An ordered substitutional alloy with F occupying 1/8 of the N sites in TiN [Fm-3m] (neutral Ti8N7F cell of symmetry Fm-3m, in tension along [100], other stresses relaxed) was studied in r2SCAN (remark: not checked against measurements; earlier instabilities weren't tested; the pure host has one before its peak), where its theoretical tensile strength, taken at the first true-stress peak equals 26.3 GPa, its ε_eng at peak tensile stress equals 12.5 % and its relative change in theoretical tensile strength σ_th vs. the pure host equals -17.3 %.
Within transition-state theory with Eckart tunneling on PW6B95-D3(BJ)//ωB97X-D3(BJ), the protolysis reaction NH3 + SiH2(N(CH3)2)(NH2) → H2 + SiH(N(CH3)2)(NH2)2 in the gas phase (remark: the same calculation in ωB97M-V missed its lab check on rates) is found to have a log10(k_∞/cm³ molecule⁻¹ s⁻¹) at 100 °C of -32.4, a log10(k_∞/cm³ molecule⁻¹ s⁻¹) at 200 °C of -28.8, a log10(k_∞/cm³ molecule⁻¹ s⁻¹) at 300 °C of -26.3 and a log10(k_∞/cm³ molecule⁻¹ s⁻¹) at 400 °C of -24.5.